compound  space group  method  r²SCAN bandgap excluding SOC [eV]
C9H5ClN2OS  P-1  r²SCAN  3.51
C4HBr2NO2  P2_1/c  r²SCAN  2.13
C15H20O2  Cc  r²SCAN  3.91
C5H13NO  P212121  r²SCAN  5.93
BaCaZnAs2  Cmc21  r²SCAN  0.81
La3AsO6  Cmc21  r²SCAN  3.54
K3GeSe3  C2/m  r²SCAN  2.33
Al(OH)2Br·2H2O  C2/c  r²SCAN  5.55
C13H8AgF3N4O3S2  P-1  r²SCAN  1.74
Ga3Sn5F19  I4cm  r²SCAN  4.26
RbBiBe2Cl8  R-3  r²SCAN  3.84
MgSb2Se4  C2/m  r²SCAN  0.97
Ba3GaAs3  Pnma  r²SCAN  1.01
YAl3O6  C2/c  r²SCAN  5.25
K3MgCl5  I4/mcm  r²SCAN  5.19
Zn2GeSiAs4  I-42m  r²SCAN  0.06